Calculated properties

At the HSE level, F6 Mn1 Ni1 [R-3] shows a birefringence at 193 nm on HSE06's bands of 0.015 and a refractive index at 193 nm on HSE06's bands of 1.86.

According to HSE, F6 Ni1 V1 [R-3] has a birefringence at 193 nm on HSE06's bands of 0.251 and a refractive index at 193 nm on HSE06's bands of 1.97.

According to HSE, NaMnF4 [P21/c] has a birefringence at 193 nm on HSE06's bands of 0.280 and a refractive index at 193 nm on HSE06's bands of 1.67.

According to HSE, double perovskite Ba2MnMoO6 [Fm-3m] has a birefringence at 193 nm on HSE06's bands of 0.022 and a refractive index at 193 nm on HSE06's bands of 1.87.

At the HSE level, Ca1 F10 Mn2 [C2] shows a birefringence at 193 nm on HSE06's bands of 0.968 and a refractive index at 193 nm on HSE06's bands of 2.04.

According to HSE, cesium lithium chromate [P21/c] has a birefringence at 193 nm on HSE06's bands of 0.106 and a refractive index at 193 nm on HSE06's bands of 2.13.

At the HSE level, MnSn(BO3)2 [R-3] shows a birefringence at 193 nm on HSE06's bands of 0.163 and a refractive index at 193 nm on HSE06's bands of 1.99.

At the HSE level, Cs3MnF7 [P4/mbm] shows a birefringence at 193 nm on HSE06's bands of 0.031 and a refractive index at 193 nm on HSE06's bands of 2.00.

At the HSE level, CrVO4-type ferric phosphate shows a birefringence at 193 nm on HSE06's bands of 0.118 and a refractive index at 193 nm on HSE06's bands of 1.64.

According to HSE, Ga2 O4 Pb1 [Ama2] has a birefringence at 193 nm on HSE06's bands of 0.339 and a refractive index at 193 nm on HSE06's bands of 2.30.